Computed values

Task: estimate the optB88-vdW result for BaSr$_2$Ca$_3$Mg$_6$ [C2/m] (remark: doubtful: it includes the strain energy of another functional's geometry).
Answer: formation energy from the elements -0.1 eV/atom

Q: What does r2SCAN+SOC give for LuSc3S4F4 [I4mm] (+0.75% biaxial strain in the (110) plane)?
A: The E$_{strained}$ − E$_{unstrained}$ is 0.952 meV atom⁻¹ and the average of the two in-plane principal stresses (tension taken as positive) is 1.415 GPa.